First-principles data

Task: estimate the r2SCAN result for ScMoMn4 in F-43m, no. 216.
Answer: Sc 3d projected DOS at the Fermi level (states/eV per Sc atom) 0.91, Mo 4d projected DOS at the Fermi level (states/eV per Mo atom) 1.28 and Mn 3d projected DOS at the Fermi level (states/eV per Mn atom) 0.62

Q: What does r2SCAN give for Ba8Sn2Bi in C2/m, no. 12?
A: The D(EF) is 0.30 per eV per atom.